Calculated properties

hydroxyl-covered (0001) face of alpha-Al2O3 with 15.3 bridged OH groups/nm², gain peak (mostly the O-H stretch of hydrogen-bonded OH bonded to two Al) in the infrared difference spectrum (after less before, reacting groups only, field normal to the surface, 20 cm-1 line width) of the step O-H* + MoCl5 → O-MoCl4* + HCl, simulation cell of 1.4 nm²; r2SCAN+rVV10 (remark: such values missed their lab check in r2SCAN+rVV10; the product may have lower forms); harmonic wavenumber 3639 cm-1
second transition state for Sn–O bond cleavage in Sn(OH)3-OSn(OH)3 (SnO2 cluster model) by H3PO4 in aqueous solution, 3 further explicit waters, etchant at 1 mol/L, a path on which the metal first binds the new group; at this point: 2 H transfers; ωB97M-V/SMD//B3LYP-D4; Sn-O Wiberg bond order (bond to the leaving group) 0.36; intrinsic atomic orbital charge on the central Sn 1.96 e; intrinsic atomic orbital charge on the leaving O -0.84 e
Pd in No. 225, H_i center, a further low-energy defect structure, 6 Pd adjacent to the H atom, which lies 1.96 Å from the closest ideal Pd site; r2SCAN (remark: run without spin, though r2SCAN would give the crystal moments); Bader charge of H -0.04 e; Bader volume of H 2.6 Å³
Si(111) capped by a monolayer of H, one on each topmost Si, etch step (*Si)Si(OH)3 + HF(g) → *SiH + SiF(OH)3(g) (HF breaking the last Si-Si back bond; once the site has reacted with 2 H2O), cell area 1.15 nm²; transition-state theory on RPBE//r2SCAN+rVV10 (remark: r2SCAN+rVV10 missed its lab check on barriers); log10 of the rate of crossing the barrier in s⁻¹ (from the gas at 1 Torr, per free site, 25 °C) -21.9; log10 of the rate of crossing the barrier in s⁻¹ (from the gas at 1 Torr, per free site, 250 °C) -11.5; log10 of the rate of crossing the barrier in s⁻¹ (from the gas at 1 Torr, per free site, 600 °C) -5.9; log10 of the rate constant of crossing the barrier in s⁻¹ (from the adsorbed state, 25 °C) -15.9; log10 of the rate constant of crossing the barrier in s⁻¹ (from the adsorbed state, 250 °C) -3.8
non-crystalline InGaZnO4 formed by cooling at 270 kelvin per picosecond, Ga atom (bonded to 4 O; 3.50 Å from the defect) at an O vacancy (charge 0; the missing O was bonded to 2 In and 1 Ga; nearest metals In at 1.7 Å, In at 1.8 Å, Ga at 2.4 Å, Ga at 3.5 Å and In at 3.7 Å); r2SCAN (remark: not checked against measurements; a learned potential made the glass; includes a lasting rearrangement of the glass; with the core hole its sign may differ); initial-state Ga 1s binding-energy shift (relative to its element's mean in the defect-free film) -0.08 eV; initial-state Ga 1s binding-energy shift (relative to the same atom without the defect) 0.15 eV
gaseous NiCl2(thf), name: dichloro(tetrahydrofuran)nickel; binary-encounter-Bethe (BEB) theory on Hartree-Fock orbitals with an ωB97M-V threshold (remark: not checked against measurements; Hartree-Fock's electronic state may differ from DFT's); electron-impact ionization rate coefficient (Maxwellian electrons, kT = 2 eV) 3e-16 m³/s; electron-impact ionization rate coefficient (Maxwellian electrons, kT = 3 eV) 2.9e-15 m³/s; electron-impact ionization rate coefficient (Maxwellian electrons, kT = 5 eV) 2.2e-14 m³/s; electron-impact ionization rate coefficient (Maxwellian electrons, kT = 10 eV) 1.2e-13 m³/s
the reaction COH* → CO* + H* on Si-terminated tetragonal MoSi2(112); optB88-vdW//rev-vdW-DF2 (remark: the same calculation in rev-vdW-DF2 missed its lab check); activation barrier from the adsorbed reactant 0.85 eV
4H-CSi, Ar_i center, using elemental reference phases for the atomic chemical potentials; rev-vdW-DF2 with HSE06 band edges (remark: a lower state may be missing; not checked against measurements); formation energy with Fermi level in mid gap 13.13 eV; most stable charge with Fermi level in mid gap 1 e
monoclinic HfO2 in No. 14, C_O center, on O bonded to 3 Hf at 2.08 Å on average, magnetization 1 μB per cell at charge +1 and 0 μB per cell at charge 0, not the lowest-energy form at charge 0; HSE06 (remark: it has rearranged away from the named sites; one charge is never the lowest (negative U); such values missed their lab check); relaxation energy (charge +1, from the geometry of charge 0) 1.46 eV; Huang Rhys factor (charge +1, from the geometry of charge 0) 65; effective phonon energy (charge +1, along the +1/0 configuration coordinate) 19 meV; relaxation energy (charge 0, from the geometry of charge +1) 1.36 eV; Huang Rhys factor (charge 0, from the geometry of charge +1) 43; effective phonon energy (charge 0, along the +1/0 configuration coordinate) 27 meV
fcc rhodium(111) electrodes sandwiching roughly 15 Å of melt-quenched TaN, lowest-energy sample out of 3 small ones, listed bottom-up, close-packed directions aligned, the two leads aligned; r2SCAN (remark: a learned potential made the glass); net Bader charge per area of the lower Rh -5.9 e/nm²; net Bader charge per area of the TaN 12.0 e/nm²; net Bader charge per area of the upper Rh -6.1 e/nm²
isolated neutral Zn–Se diatomic system, positive sign corresponds to δ+ on Se, lowest electronic state obtained; scalar-relativistic r2SCAN; dipole moment (2 Å apart) -4.41 D; dipole moment (2.2 Å apart) -4.79 D
BeSe in No. 216, four-layer hexagonal inclusion on (111), two-interface total; LDA on r2SCAN geometries; step in an electron's potential energy across the fault (going towards the cation face) -0.045 eV
Ta in No. 229, Na_Ta center; PBEsol on r2SCAN geometries (remark: not checked against measurements); solution energy (against bulk Na) 3.52 eV
cubic BP, Ti_B center, +1 charge state, Ti displaced from the lattice site on relaxation, without phonon–carrier scattering; HSE06 (partly with r2SCAN force constants) + T-matrix and Boltzmann transport (remark: the same calculation in r2SCAN missed its lab check on dopants that give free carriers; from a small supercell, whose images affect the defect strongly); threshold defect concentration (lowering the lattice thermal conductivity at 300 K by 10%) 1.3e+18 cm⁻³; threshold defect concentration (lowering the lattice thermal conductivity at 300 K by 50%) 2.5e+19 cm⁻³
CH3F adsorbed on bare cubic TaN(100), distorted, coverage 0.65 per nm², intact; vdW-DF2 (remark: the thin slab distorts; the surface is metastable, as it has a lower form; at best metastable, as a reacted form is lower in r2SCAN+rVV10); shortest bond from adsorbate F to surface Ta 2.39 Å
(21-34) twin boundary of MoP in its WC-type structure; RPBE (remark: not checked against measurements); work of separation 2.30 J/m²
single interstitial Co atom in a-Al2O3, averaged over cells with only the lowest-energy site of each counted; DD-PBE0 on r2SCAN geometries (remark: not checked against measurements; a learned potential made the glass; an electronic state is unsure); transition level above valence band (+3/+2) 1.12 eV
isolated Rh adatom on Rh(111) with 0.25 ML of Bi substituted into the surface layer; r2SCAN+rVV10 (remark: this method missed its lab check on metal adatoms; the slab's magnetism may be an artefact; the added element's arrangement is assumed); adsorption energy from the free atom (negative if bound) -3.943 eV
binding of neutral C4H6O4 to [Ti(OH)4(H2O)2] in water yielding [Ti(C4H5O4)(OH)3(H2O)] and 2 H2O, ligand, in any protonation state: succinate; ωB97M-V/SMD//B3LYP-D4 with 12 explicit outer waters plus a DLPNO-CCSD(T) correction found without them (remark: not checked against measurements, and ωB97M-V/SMD's mean absolute error on binding constants is 1.8 log units); log10 of the equilibrium constant at 25 °C 6.8
Si0.5Ge0.5(100)-(2×1), each dimer atom carrying one H, after 1.6 HF per nm² have adsorbed, cell area 1.23 nm²; r2SCAN+rVV10 (remark: a rebuilt layer, which a real surface needn't reach; one random arrangement of the alloy); mean Bader charge before the modification (surface Ge bonded to 1 H of the added atoms) 0.14 e; mean Bader charge after the modification (surface Ge bonded to 1 H of the added atoms) 0.54 e; mean length of the intact back bonds to Ge, Si before the modification (surface Ge bonded to 1 H of the added atoms) 2.425 Å; mean length of the intact back bonds to Ge, Si after the modification (surface Ge bonded to 1 H of the added atoms) 2.412 Å
N at the Σ7 (21-30)[0001] symmetric tilt grain boundary in hcp Ru, one solute atom per 0.61 nm²; r2SCAN (remark: not checked against measurements; a lower, rearranged form isn't counted; the host has moments that may be an artifact); free-surface segregation energy from an interstitial site in bulk Ru (negative if bound) (solute left where the cleavage finds it) -2.29 eV
NH3/In0.5Ga0.5As(110), clean surface, undissociated, 0.69 molecules/nm²; RPA+rSE@PBEsol//r2SCAN+rVV10 (remark: this method missed its lab check; the alloy is an ordered stand-in); adsorption energy (negative if bound) -1.22 eV
CH3CH2CH3(ads) → CH3CH2CH2(ads) + H(ads) on Al-terminated Al3Ta(110); RPBE//rev-vdW-DF2 (remark: the reactant is unbound in this method, so this means little); activation barrier from the adsorbed reactant 1.85 eV
bare rutile TiO2(110), ordered monolayer of the thiol C8H18S (R-SH → RS* + H*, R = octyl, H* on a surface anion); r2SCAN+rVV10 on rev-vdW-DF2 geometries (remark: not checked against measurements; sensitive to the slab's thickness; a small difference, which magnifies errors; at one density or more, protons moved, so the layer isn't quite the equation's product); reaction energy per added molecule (on going from 2.61 to 3.49 per nm², negative if favourable) -1.5 eV